| formula | symmetry | case | theory | (010) out-of-plane strain [%] |
|---|---|---|---|---|
| Ca2CuF8 | C2/m | +3% biaxial strain in the (010) plane | r²SCAN | -1.353 |